First-principles data

r2SCAN+U run on Zn2FeSbO6 (R3, #146) finished: mean atoms-in-molecules (AIM) basin volume for Zn = 9.2 Å3, mean atoms-in-molecules (AIM) basin volume for Fe = 7.7 Å3, mean atoms-in-molecules (AIM) basin volume for Sb = 8.9 Å3, mean atoms-in-molecules (AIM) basin volume for O = 11.9 Å3
r²SCAN run on HfPdPtZn (I-4m2, #119) finished: mean atoms-in-molecules (AIM) basin volume for Hf = 12.4 Å3, mean atoms-in-molecules (AIM) basin volume for Pd = 17.4 Å3, mean atoms-in-molecules (AIM) basin volume for Pt = 21.1 Å3, mean atoms-in-molecules (AIM) basin volume for Zn = 12.4 Å3
r²SCAN run on NiRh2Cu (I-4m2, #119) finished: mean atoms-in-molecules (AIM) basin volume for Ni = 10.6 Å3, mean atoms-in-molecules (AIM) basin volume for Rh = 14.4 Å3, mean atoms-in-molecules (AIM) basin volume for Cu = 10.3 Å3
r2SCAN+rVV10 run on AmScSb (P4/nmm) finished: mean atoms-in-molecules (AIM) basin volume for Am = 27.2 Å3, mean atoms-in-molecules (AIM) basin volume for Sc = 15.2 Å3, mean atoms-in-molecules (AIM) basin volume for Sb = 39.7 Å3
r²SCAN run on CaAgGe2O6 (C2/c, #15) finished: mean atoms-in-molecules (AIM) basin volume for Ag = 17.2 Å3, mean atoms-in-molecules (AIM) basin volume for Ca = 11.5 Å3, mean atoms-in-molecules (AIM) basin volume for Ge = 8.0 Å3, mean atoms-in-molecules (AIM) basin volume for O = 15.4 Å3
r2SCAN+rVV10 run on BiTeBr (P3m1) finished: mean atoms-in-molecules (AIM) basin volume for Bi = 26.0 Å3, mean atoms-in-molecules (AIM) basin volume for Te = 41.8 Å3, mean atoms-in-molecules (AIM) basin volume for Br = 37.4 Å3
r2SCAN+rVV10 run on C6H4BrCu2N5 (Cc, #9) finished: mean atoms-in-molecules (AIM) basin volume for Cu = 15.7 Å3, mean atoms-in-molecules (AIM) basin volume for C = 9.5 Å3, mean atoms-in-molecules (AIM) basin volume for N = 12.0 Å3, mean atoms-in-molecules (AIM) basin volume for H = 5.6 Å3, mean atoms-in-molecules (AIM) basin volume for Br = 30.3 Å3
r²SCAN run on Zr2AuP (R-3m, #166) finished: mean atoms-in-molecules (AIM) basin volume for Zr = 14.2 Å3, mean atoms-in-molecules (AIM) basin volume for Au = 28.8 Å3, mean atoms-in-molecules (AIM) basin volume for P = 22.9 Å3
r²SCAN run on ZrNbNiSi2 (C2/m, #12) finished: mean atoms-in-molecules (AIM) basin volume for Zr = 14.4 Å3, mean atoms-in-molecules (AIM) basin volume for Nb = 14.9 Å3, mean atoms-in-molecules (AIM) basin volume for Ni = 13.4 Å3, mean atoms-in-molecules (AIM) basin volume for Si = 16.3 Å3
r²SCAN run on PtAg4Au3 (C2/m) finished: mean atoms-in-molecules (AIM) basin volume for Pt = 18.3 Å3, mean atoms-in-molecules (AIM) basin volume for Ag = 15.8 Å3, mean atoms-in-molecules (AIM) basin volume for Au = 18.2 Å3
r²SCAN run on Mg4Ir2B3 (C2/m) finished: mean atoms-in-molecules (AIM) basin volume for Mg = 6.1 Å3, mean atoms-in-molecules (AIM) basin volume for Ir = 32.8 Å3, mean atoms-in-molecules (AIM) basin volume for B = 12.7 Å3
r2SCAN+rVV10 run on Sr3Ag2As4 (C2/m, #12) finished: mean atoms-in-molecules (AIM) basin volume for Sr = 19.5 Å3, mean atoms-in-molecules (AIM) basin volume for Ag = 23.7 Å3, mean atoms-in-molecules (AIM) basin volume for As = 29.8 Å3
r²SCAN run on K2ZrWN4 (I-4) finished: mean atoms-in-molecules (AIM) basin volume for K = 20.7 Å3, mean atoms-in-molecules (AIM) basin volume for Zr = 13.4 Å3, mean atoms-in-molecules (AIM) basin volume for W = 12.8 Å3, mean atoms-in-molecules (AIM) basin volume for N = 20.3 Å3
r²SCAN run on Sr2Ag12Ga5 (R-3m, #166) finished: mean atoms-in-molecules (AIM) basin volume for Sr = 19.4 Å3, mean atoms-in-molecules (AIM) basin volume for Ag = 20.3 Å3, mean atoms-in-molecules (AIM) basin volume for Ga = 17.1 Å3
r²SCAN run on ZrTa3C4 (Pm-3m, #221) finished: mean atoms-in-molecules (AIM) basin volume for Zr = 10.4 Å3, mean atoms-in-molecules (AIM) basin volume for Ta = 11.1 Å3, mean atoms-in-molecules (AIM) basin volume for C = 12.1 Å3
r²SCAN run on MgNi2 (P63/mmc) finished: mean atoms-in-molecules (AIM) basin volume for Mg = 5.6 Å3, mean atoms-in-molecules (AIM) basin volume for Ni = 16.4 Å3